Computed values

ThOs2Si2 (thorium osmium silicide) (I4/mmm), (001) surface plane by r2SCAN -> surface energy γ 1.70 J/m2
⅔ CN + ⅓ Sb on the C face of 3C-SiC(111) at −1% strain by r²SCAN -> E_vac − E_VBM 8.92 eV, electron affinity 7.27 eV